First-principles data

With TASK, we obtain for a C vacancy near the nitrided SiO2/4H-SiC interfaces on both polar faces (5.8 Å into the 4H-SiC from interface 2, the C face, (000-1), of 4H-SiC against nitrided SiO2, at a site bonded to 4 Si) (remark: one site in one model; the same calculation in HSE06 missed its lab check) an effective electron correlation energy, U_eff, of the defect in charge state +1 of 0.10 eV, an effective electron correlation energy, U_eff, of the defect in charge state 0 of 1.13 eV and an effective electron correlation energy, U_eff, of the defect in charge state -1 of -0.16 eV.
With optB88-vdW//rev-vdW-DF2, we obtain for the reaction CH3C(CH3)NCH* → CH3C(CH3)N* + CH* on Al-terminated NiAl(100) (remark: the same calculation in rev-vdW-DF2 missed its lab check; a structure isn't fully relaxed) an energy barrier for the surface reaction from the adsorbed initial state of 0.85 eV.
Calculations on the complex formed by an Y-on-Al substitution and an Y-on-Al substitution (Y_Al–Y_Al) in sapphire (alumina) (charge +2, spin 1, about C1 symmetry, nucleus: Y with 8 O at 2.07 to 2.99 Å, part of the defect, 4.27 Å from the atom with the most spin) with PBEsol on HSE06 geometries yield a net unpaired spin inside the atomic Voronoi polyhedron of 0.019 electrons.
Calculations on the homogeneous gas reaction MoOCl3 + BCl3 → Mo(BCl2O)Cl4 (addition route) with PW6B95-D3(BJ)//ωB97X-D3(BJ) (remark: not checked against measurements) yield a ΔH of reaction at 298 K of -40.2 kJ mol⁻¹.
With r²SCAN, we obtain for magnesium-doped GaP (F-43m) with a dopant concentration of 3.9×10²⁰ atoms/cm³ (1.56% of the gallium replaced) (neutral dopants in a periodic supercell, undoped r2SCAN lattice parameters, without SOC) (remark: not checked against measurements) a dopant-induced VB edge shift (host-core reference) of 0.043 eV, a spectral weight retained by the valence band edge of 96 %, a Mg share of the VB edge of 0.3 %, a ΔE_C on doping (host-core aligned) of 0.028 eV, a band-unfolding weight of the CBM state of 99 % and a Mg character at the bottom of the conduction band of 0.1 %.
With r2SCAN+rVV10, we obtain for initially clean GaAs(110) with 4.4 adsorbed HCl molecules per nm² (surface unit cell of 1.35 nm²) a ⟨q_Bader⟩ before modification, surface Ga sites taking up 1 added Cl of 0.68 e, an avg. Bader partial charge, surface Ga carrying 1 added Cl, after modification of 1.04 e, a d_bb(Ga–As), mean over intact back bonds, before modification, surface Ga bonded to 1 added Cl of 2.416 Å and a mean bond distance from surface Ga carrying 1 added Cl to its back-bonded As neighbours, intact bonds, after modification of 2.437 Å.
Calculations on a single Ag adatom on Ge(100)-(2×1), with one H on each dimer atom with transition-state theory on r2SCAN+rVV10 (remark: this method missed its lab check on barriers; a lower route may have been missed; it lies within the top layers, so is no ordinary adatom; it has partly or wholly broken a bond of the surface; may depend on the cell and k-mesh; the prefactor is assumed, and may be tenfold off) yield an adatom hop rate per path along the second-easiest diffusion direction at 25 °C of 0.46 s⁻¹, an adatom hop rate per path along the second-easiest diffusion direction at 100 °C of 140 s⁻¹, an adatom hop rate per path along the second-easiest diffusion direction at 250 °C of 99000 s⁻¹ and an adatom hop rate per path along the second-easiest diffusion direction at 400 °C of 3.7e+06 s⁻¹.
Calculations on gaseous Ni(tmeda)(OOH)Cl (tmeda: tetramethylethylenediamine) with ωB97X-D3(BJ) yield a dipole moment μ of 6.12 D.
With r2SCAN+rVV10, we obtain for initially bare InP(110), after adsorbing 6.1 HCl per nm² (1.47 nm² cell) (remark: a rebuilt layer, which a real surface needn't reach; this method missed its lab check on level shifts) a vacuum-referenced VBM of the slab's upper half of -7.34 eV and a CBM of the slab's upper half vs. vacuum of -5.47 eV.
Calculations on the reaction Ga* + 3 F* + 3 Hhfac(g) → Ga vacancy + Ga(hfac)3(g) + 3 HF(g) at a top Ga atom (originally bonded to 6 F) on GaF3(01-12) at its sixfold site (2.01 nm² cell) with rev-vdW-DF2//r2SCAN+rVV10 (remark: r2SCAN+rVV10 missed its lab check on which materials etch) yield an overall reaction energy per atom removed of 2.43 eV.
With LAK with a full core hole on r2SCAN geometries, we obtain for an O atom (of a hydroxyl; neighbours Zn at 1.96 Å (which has 5 O), Ga at 2.10 Å (5 O), Zn at 2.40 Å (5 O); H at 0.973 Å; 0.97 Å from the defect) at interstitial H (charge +1; as a hydroxyl; nearest metals Zn at 2.4 Å, Ga at 2.7 Å, Zn at 2.8 Å, Ga at 2.8 Å and Zn at 2.9 Å) in amorphous InGaZnO4 of low density (5.53 g/cm³) (remark: such values missed their lab check; a learned potential made the glass) a defect-induced shift of the same atom's O K-edge onset of 1.41 eV and an O K-edge absorption centroid shift relative to the same atom without the defect of 0.45 eV.
Calculations on gaseous GaH2(OH2) (name: aquadihydridogallium) with G0W0@ωB97X-D3(BJ)//ωB97X-D3(BJ) (remark: not checked against measurements) yield an ionization energy of occupied level 1, counted from the highest, degenerate levels grouped of 7.1 eV, an ionization energy of occupied level 2, counted from the highest, degenerate levels grouped of 10.3 eV, an ionization energy of occupied level 3, counted from the highest, degenerate levels grouped of 10.8 eV, an ionization energy of occupied level 4, counted from the highest, degenerate levels grouped of 12.8 eV, an ionization energy of occupied level 5, counted from the highest, degenerate levels grouped of 13.2 eV and an ionization energy of occupied level 6, counted from the highest, degenerate levels grouped of 15.0 eV.
With LAK on r2SCAN geometries, we obtain for an O atom (bonded to 1 Ga and 2 Zn; to 1 Ga and 3 Zn without the defect; 3.21 Å from the defect) at interstitial H (charge -1; as H on metal; nearest metals Zn at 1.6 Å, Zn at 1.8 Å, Ga at 2.5 Å, Zn at 3.1 Å and Zn at 3.3 Å) in amorphous In-Ga-Zn-O (In:Ga:Zn = 1:3:6) (remark: such values missed their lab check; a learned potential made the glass; usually not the lowest form at this charge) a ¹⁷O quadrupole coupling constant (C_Q) of 3.03 MHz.
With binary-encounter-Bethe (BEB) theory on G0W0 levels//ωB97X-D3(BJ), we obtain for gaseous ZnCl2(py) (name: dichloro(pyridine)zinc) (remark: not checked against measurements) an electron-impact total ionization cross section (TICS) at 100 eV of 21.5 Å², an electron-impact total ionization cross section (TICS) at 200 eV of 17.6 Å², an electron-impact total ionization cross section (TICS) at 500 eV of 10.7 Å² and an electron-impact total ionization cross section (TICS) at 1000 eV of 6.67 Å².
With r²SCAN, we obtain for vacancy-mediated migration of Na in RuTi [Pm-3m] (Ti-site substitutional–vacancy pair, vacancy also on the Ti site) (remark: not checked against measurements; an upper bound; activation energies built on it missed their lab check) a 3D migration barrier of 2.53 eV and an energy of the highest solute–vacancy exchange transition state above the lowest-energy solute–vacancy pair of 1.33 eV.
With HSE06 on r2SCAN geometries, we obtain for the O atom (of those within 4 Å) whose 1s level changes most at an O vacancy (charge +2) in amorphous In-Zn-O with In:Zn = 1:3 (remark: such values missed their lab check; a learned potential made the glass; some sites include a lasting rearrangement of the glass) a ¹⁷O quadrupole coupling constant magnitude C_Q averaged over the 8 sites where the ¹⁷O bonds to 4 Zn of 3.10 MHz.
Calculations on gaseous TiF3Cl (name: chlorotrifluorotitanium) with binary-encounter-Bethe (BEB) theory on G0W0 levels//ωB97X-D3(BJ) (remark: not checked against measurements) yield a k_iz (Maxwellian, T_e = 2 eV) of 5.9e-17 m³/s, a k_iz (Maxwellian, T_e = 3 eV) of 7.8e-16 m³/s, a k_iz (Maxwellian, T_e = 5 eV) of 7.3e-15 m³/s and a k_iz (Maxwellian, T_e = 10 eV) of 4.9e-14 m³/s.
Calculations on CuZn [Pm-3m] (under uniaxial tension along [111], all other stress components relaxed) with r²SCAN yield a lowest normal-mode frequency of a small supercell at tensile strain ε = 2.5% (centre-of-mass translations omitted, negative for an unstable mode) of 0.64 THz.
Calculations on a Mn-on-Si substitution (Mn_Si) in titanium disilicide [Cmcm] (energetically preferred site among the inequivalent ones) with r²SCAN yield a q_Bader(Mn) of 0.28 e, a magnetic moment on the Mn atom of 3.43 μB, a defect relaxation volume of 1.7 Å3, a shortest Mn-Si interatomic distance of 2.49 Å and a shortest Mn-Ti interatomic distance of 2.72 Å.
Calculations on an O atom (bonded to 3 In and 1 Ga; 3.55 Å from the defect) at interstitial H (charge +1; as a hydroxyl; nearest metals In at 2.5 Å, Zn at 2.6 Å, In at 2.6 Å, Zn at 2.7 Å and Zn at 2.8 Å) in amorphous In-Ga-Zn-O (In:Ga:Zn = 2:1:3) with r²SCAN (remark: not checked against measurements; a learned potential made the glass; without the cell's charged background, about 0.2 eV higher per unit of positive charge; with the core hole its sign may differ) yield an initial-state O 1s binding energy relative to the average for oxygen in the defect-free film of -0.14 eV and an initial-state ΔBE(O 1s) vs. the same atom without the defect of 0.07 eV.
With harmonic transition-state theory on rev-vdW-DF2, we obtain for the reaction Mo(HN(CH3)2)(N(CH3)2)2(NH2)* → Mo(N(CH3)2)2(NH2)* + HN(CH3)2* on Mo/N-terminated β-Mo2N(001) (remark: this method missed its lab check on barriers; the program warned about an electronic state; only an estimate, as no saddle converged) a log10 k_f(200 °C) in s⁻¹ of 5.1, a log10 k_f(300 °C) in s⁻¹ of 6.7, a log10 k_f(400 °C) in s⁻¹ of 7.7 and a log10 of the site-normalized backward rate constant in s⁻¹ at unit coverages, 300 °C of 0.6.
With rev-vdW-DF2, we obtain for H adatom on Mo(110) already carrying 3.6 PF3 species/nm² (1.12 nm² surface supercell) (remark: this method missed its lab check on clean surfaces) a reaction energy of formation from gaseous H2 of -0.70 eV and a ΔE_ads relative to the clean surface (positive = weaker adsorption) of 0.00 eV.
With optB88-vdW on rev-vdW-DF2 geometries, we obtain for an ordered monolayer of the sulfonic acid C10H5F17O3S (R-SO3H → RSO3* + ½ H2, R = 1H,1H,2H,2H-perfluorodecyl) on bare Al(111) (2.42 molecules per nm², 1 per cell) (remark: this kind of calculation missed its lab check; such changes were mostly too negative; noisy by about 0.05 eV; a thicker slab binds a little more weakly) a ΔWF upon coating of 0.14 eV.
With r2SCAN+rVV10//rev-vdW-DF2, we obtain for the reaction Sc(Me-amd)3* → Sc(Me-amd)2* + Me-amd* on Al/Sc-terminated Al3Sc(111) precovered with 2.0 Me-amd per nm² (2.03 nm² cell, Me-amd: N,N'-dimethylacetamidinate) (remark: the same calculation in rev-vdW-DF2 missed its lab check on clean surfaces' barriers; the layer rearranges into a higher form than its reference, and a lower one may exist; it binds differently on the clean surface) a change in apparent activation energy relative to the clean surface, both measured from the gas phase of 2.83 eV.